crystal	case	theory	remark	Et − Ev (+1/0), 4H-SiC [eV]
interstitial H near the interface of nitrided SiO2 on the polar faces of 4H-SiC	1.9 Å into the amorphous SiO2 from interface 1, the Si face, (0001), of 4H-SiC against nitrided SiO2, bonded to 1 N at charge +1, bonded to 1 Si at charge -1	TASK	one site in one model; one charge is only metastable; the same calculation in HSE06 missed its lab check	3.40